Simulation summary

Compound  Space group  Theory  Result
LiAcPt2Sn2  P-3m1  DFT (r2SCAN)  plasma frequency 4.93 eV; root mean square (RMS) electron velocity on the Fermi surface 6.22 ×10⁵ m/s; ρλ 14.1 ×10⁻¹⁶ Ω m²; lowest free-carrier plasma energy 2.55 eV; largest principal plasma frequency 5.76 eV; resistivity scaling figure of merit ρλ for the best axis 11.0 ×10⁻¹⁶ Ω m²
Al7Sr2  P-3m1, trigonal  DFT (r2SCAN)  plasma frequency 4.14 eV; root mean square (RMS) electron velocity on the Fermi surface 5.91 ×10⁵ m/s; ρλ 18.2 ×10⁻¹⁶ Ω m²; lowest free-carrier plasma energy 2.82 eV; largest principal plasma frequency 4.67 eV; resistivity scaling figure of merit ρλ for the best axis 14.6 ×10⁻¹⁶ Ω m²
Ga2CuNiSr2  Ibam, orthorhombic  DFT (r2SCAN)  plasma frequency 3.49 eV; root mean square (RMS) electron velocity on the Fermi surface 3.93 ×10⁵ m/s; ρλ 17.0 ×10⁻¹⁶ Ω m²; lowest free-carrier plasma energy 2.41 eV; largest principal plasma frequency 3.94 eV; resistivity scaling figure of merit ρλ for the best axis 13.2 ×10⁻¹⁶ Ω m²
Ti5Si3  I4/mcm  DFT (r2SCAN)  plasma frequency 2.18 eV; root mean square (RMS) electron velocity on the Fermi surface 1.97 ×10⁵ m/s; ρλ 23.0 ×10⁻¹⁶ Ω m²; lowest free-carrier plasma energy 1.46 eV; largest principal plasma frequency 2.47 eV; resistivity scaling figure of merit ρλ for the best axis 18.3 ×10⁻¹⁶ Ω m²
CaScB4  P6/mmm  DFT (r2SCAN)  plasma frequency 3.96 eV; root mean square (RMS) electron velocity on the Fermi surface 6.10 ×10⁵ m/s; ρλ 19.6 ×10⁻¹⁶ Ω m²; lowest free-carrier plasma energy 1.37 eV; largest principal plasma frequency 4.75 eV; resistivity scaling figure of merit ρλ for the best axis 13.7 ×10⁻¹⁶ Ω m²
NbVMn4  F-43m  DFT (r2SCAN)  plasma frequency 1.70 eV; root mean square (RMS) electron velocity on the Fermi surface 1.52 ×10⁵ m/s; ρλ 28.2 ×10⁻¹⁶ Ω m²
Cu2AuInS4  I-42m  DFT (r2SCAN)  plasma frequency 3.33 eV; root mean square (RMS) electron velocity on the Fermi surface 3.36 ×10⁵ m/s; ρλ 16.8 ×10⁻¹⁶ Ω m²; lowest free-carrier plasma energy 3.09 eV; largest principal plasma frequency 3.76 eV; resistivity scaling figure of merit ρλ for the best axis 13.7 ×10⁻¹⁶ Ω m²
MnZnN  R3m, rhombohedral  DFT (r2SCAN)  plasma frequency 3.23 eV; root mean square (RMS) electron velocity on the Fermi surface 3.56 ×10⁵ m/s; ρλ 17.7 ×10⁻¹⁶ Ω m²; lowest free-carrier plasma energy 2.10 eV; largest principal plasma frequency 3.67 eV; resistivity scaling figure of merit ρλ for the best axis 13.9 ×10⁻¹⁶ Ω m²
Zn3CuLa  P63/mmc, hexagonal  DFT (r2SCAN)  plasma frequency 4.00 eV; root mean square (RMS) electron velocity on the Fermi surface 4.86 ×10⁵ m/s; ρλ 15.9 ×10⁻¹⁶ Ω m²; lowest free-carrier plasma energy 3.66 eV; largest principal plasma frequency 4.61 eV; resistivity scaling figure of merit ρλ for the best axis 11.6 ×10⁻¹⁶ Ω m²
AuCr2V3  P4/mmm, tetragonal  DFT (r2SCAN)  plasma frequency 3.43 eV; root mean square (RMS) electron velocity on the Fermi surface 2.76 ×10⁵ m/s; ρλ 14.3 ×10⁻¹⁶ Ω m²; lowest free-carrier plasma energy 3.06 eV; largest principal plasma frequency 3.61 eV; resistivity scaling figure of merit ρλ for the best axis 13.5 ×10⁻¹⁶ Ω m²
In2AuPtCa  P4/nmm, tetragonal  DFT (r2SCAN)  plasma frequency 5.22 eV; root mean square (RMS) electron velocity on the Fermi surface 7.22 ×10⁵ m/s; ρλ 13.5 ×10⁻¹⁶ Ω m²; lowest free-carrier plasma energy 3.97 eV; largest principal plasma frequency 5.74 eV; resistivity scaling figure of merit ρλ for the best axis 11.0 ×10⁻¹⁶ Ω m²
Ba2BiO4  I4/mmm  DFT (r2SCAN)  plasma frequency 2.81 eV; root mean square (RMS) electron velocity on the Fermi surface 7.28 ×10⁵ m/s; ρλ 45.2 ×10⁻¹⁶ Ω m²; lowest free-carrier plasma energy 0.15 eV; largest principal plasma frequency 3.43 eV; resistivity scaling figure of merit ρλ for the best axis 30.2 ×10⁻¹⁶ Ω m²
Ga3Au2La2  C2/m, monoclinic  DFT (r2SCAN)  plasma frequency 3.77 eV; root mean square (RMS) electron velocity on the Fermi surface 4.50 ×10⁵ m/s; ρλ 17.3 ×10⁻¹⁶ Ω m²; lowest free-carrier plasma energy 3.64 eV; largest principal plasma frequency 3.94 eV; resistivity scaling figure of merit ρλ for the best axis 15.0 ×10⁻¹⁶ Ω m²
ZnAg3Ca2  Cm, monoclinic  DFT (r2SCAN)  plasma frequency 5.13 eV; root mean square (RMS) electron velocity on the Fermi surface 7.30 ×10⁵ m/s; ρλ 14.1 ×10⁻¹⁶ Ω m²; lowest free-carrier plasma energy 4.39 eV; largest principal plasma frequency 5.78 eV; resistivity scaling figure of merit ρλ for the best axis 11.4 ×10⁻¹⁶ Ω m²
Sc3IrAl3Si2  P-62m  DFT (r2SCAN)  plasma frequency 2.83 eV; root mean square (RMS) electron velocity on the Fermi surface 4.36 ×10⁵ m/s; ρλ 28.3 ×10⁻¹⁶ Ω m²; lowest free-carrier plasma energy 2.76 eV; largest principal plasma frequency 2.96 eV; resistivity scaling figure of merit ρλ for the best axis 21.6 ×10⁻¹⁶ Ω m²
Cu4ScTe4  I-42m  DFT (r2SCAN)  plasma frequency 2.57 eV; root mean square (RMS) electron velocity on the Fermi surface 3.65 ×10⁵ m/s; ρλ 28.6 ×10⁻¹⁶ Ω m²; lowest free-carrier plasma energy 2.54 eV; largest principal plasma frequency 2.58 eV; resistivity scaling figure of merit ρλ for the best axis 28.4 ×10⁻¹⁶ Ω m²